Computed values

Within HSE06, Al₃Sc₉SO₂ (space group P3̄m1) is found to have a mean atomic volume of 18.1 A^3/atom.
PdIrSr (space group Imma) was studied in HSE06, where its lowest optical phonon frequency at Γ (imaginary shown as negative) equals 90.54 cm^-1.
LuMg₆Ca (space group P6̄m2) was studied in PBEsol+U, where its mean atomic volume equals 24.8 A^3/atom.
Co₃Fe₃Mn (space group Fmm2) was studied in MEAM (force field), where its lowest optical phonon frequency at Γ (imaginary shown as negative) equals 29.35 cm^-1.
Within HSE06, GaB₂NSb₂ (space group P3m1) is found to have a C33 of 270.0 GPa, a C44 of 64.46 GPa, a Poisson's ratio νH in the Hill approximation of 0.211, an aggregate compressional wave velocity VP of 5.983 km/s, a vt (polycrystal) of 3.621 km/s and a Debye temperature from elastic constants of 472.5 K.
Within HSE12s+SOC, Au₃Sr₄Sb (space group I4/mmm) ((001) in-plane biaxial strain of +2%) is found to have a calculated band gap of 0.00 eV.
Within HSE06+D3(BJ), C₆H₄BCl₃N₂Se (space group C2/m) (pressurized to 1.5 GPa) is found to have a calculated minimum direct band gap of 2.300 eV.
Within r2SCAN, HgAgAu₅Pd₂ (space group P1̄) (P1̄-type order, 100% pairs of dissimilar atoms) is found to have an E_form of -0.08 eV/atom.